First-principles data

CuAg2C3N3S3 in Cm, +2.4% biaxial strain in the (001) plane by PET-OMAD-S (machine-learned potential) → elastic strain energy 3.547 meV/atom, direction-averaged in-plane stress σip (positive for tension) 1.145 GPa
rock-salt BaO in Fm-3m, +1% biaxial strain parallel to (001), zero out-of-plane strain by DFT-LDA → elastic strain energy 2.316 meV/atom, direction-averaged in-plane stress σip (positive for tension) 1.930 GPa
rhombohedral Zr₂VAl₃ in R-3m, under uniaxial strain of +2.4% in the [0001] direction by PET-OMat-S (machine-learned potential) → elastic strain energy 4.560 meV/atom, uniaxial normal stress (compression negative) 3.535 GPa
tetragonal Sr₂ScSbO₆ in I4/m, -0.8% equibiaxial strain in (110) by r2SCAN+rVV10 → elastic strain energy 1.893 meV/atom, direction-averaged in-plane stress σip (positive for tension) -2.979 GPa
PdTe5 in P2/m, +1.8% shear strain between [100] and [010] by PET-OMAD-S (machine-learned potential) → elastic strain energy 1.108 meV/atom, stress in shear 0.724 GPa
zinc-blende BeS in F-43m, +2% biaxial strain in the (110) plane, other dimensions held by mBEEF → elastic strain energy 8.240 meV/atom, direction-averaged in-plane stress σip (positive for tension) 4.608 GPa
half-Heusler ZrIrSb, -3.6% biaxial strain parallel to (001), zero out-of-plane strain by DFT (PBEsol) → elastic strain energy 71.06 meV/atom, direction-averaged in-plane stress σip (positive for tension) -16.25 GPa
Li2O in Fm-3m, +2.25% shear strain between [001] and [110] by OFR2 (remark: doubtful: the cell isn't fully relaxed) → elastic strain energy 0.682 meV/atom, stress in shear 1.466 GPa
Al6As5Sb in P3m1, +3% biaxial strain in the (0001) plane by PET-OMat-S+D3(BJ) (machine-learned potential) → elastic strain energy 18.78 meV/atom, direction-averaged in-plane stress σip (positive for tension) 4.032 GPa
trigonal InSiTe₃ in P-31m, +0.8% equibiaxial strain in (0001) by MACE-MPA-0+D3(BJ) (machine-learned potential) → elastic strain energy 1.127 meV/atom, direction-averaged in-plane stress σip (positive for tension) 0.724 GPa
TaRh2B4 in Immm, +1.5% uniaxial strain along [001] by SevenNet-0 (machine-learned potential) (remark: doubtful: it relaxed to a cell whose proportions differ from the given one's by over 8%) → elastic strain energy 1.100 meV/atom, uniaxial normal stress (compression negative) 2.386 GPa
tetragonal SrCuSeF in P4/nmm, under uniaxial strain of -1% in the [110] direction by PET-OMAD-S (machine-learned potential) → elastic strain energy 0.377 meV/atom, uniaxial normal stress (compression negative) -0.685 GPa
LiAuH2 in R-3m, -3% uniaxial strain along [11-20] by MACE-MPA-0 (machine-learned potential) → elastic strain energy 0.946 meV/atom, uniaxial normal stress (compression negative) -0.911 GPa
tetragonal Ti₄Zn in I4/mmm, +2.4% equibiaxial strain in (100) by MACE-MPA-0 (machine-learned potential) → elastic strain energy 11.83 meV/atom, direction-averaged in-plane stress σip (positive for tension) 4.629 GPa
tetragonal Ga₃PAs₂ in I-4m2, +2.4% equibiaxial strain in (001) by PET-MAD-S 1.6+D3(BJ) (machine-learned potential) → elastic strain energy 8.466 meV/atom, direction-averaged in-plane stress σip (positive for tension) 2.565 GPa
theta-Al2O3 in C2/m, +0.8% uniaxial strain along [100] by DFT (PBEsol) → elastic strain energy 0.300 meV/atom, uniaxial normal stress (compression negative) 1.500 GPa
moganite (SiO₂) in C2/c, +3% equibiaxial strain in (100) by DFT (PBEsol) → elastic strain energy 3.058 meV/atom, direction-averaged in-plane stress σip (positive for tension) 1.211 GPa
tetragonal Mg₄ZnO₅ in I4/mmm, +1.2% equibiaxial strain in (001) by DFT (PBEsol) → elastic strain energy 2.362 meV/atom, direction-averaged in-plane stress σip (positive for tension) 3.508 GPa
rhombohedral Mg₂Hg₂Se₃Te in R3m, -2% equibiaxial strain in (11-20) by MACE-MPA-0 (machine-learned potential) → elastic strain energy 5.044 meV/atom, direction-averaged in-plane stress σip (positive for tension) -1.305 GPa
bismuthinite (Bi₂S₃) in Pnma, under uniaxial strain of -2.4% in the [001] direction by rVV10 → elastic strain energy 2.482 meV/atom, uniaxial normal stress (compression negative) -1.279 GPa
trigonal CaAl₂C₂ in P-3m1, -2.4% equibiaxial strain in (0001) by r2SCAN meta-GGA → elastic strain energy 18.02 meV/atom, direction-averaged in-plane stress σip (positive for tension) -9.597 GPa
orthorhombic InAlPAs in Pmm2, +2% equibiaxial strain in (001) by r2SCAN meta-GGA → elastic strain energy 6.137 meV/atom, direction-averaged in-plane stress σip (positive for tension) 2.008 GPa
TeS2 in R-3m, +1.2% uniaxial strain along [11-20] by rev-vdW-DF2 → elastic strain energy 0.839 meV/atom, uniaxial normal stress (compression negative) 0.912 GPa
orthorhombic SrO₃ in Aea2, under +3% shear between [100] and [010] by r2SCAN+D4 → elastic strain energy 1.305 meV/atom, stress in shear 0.989 GPa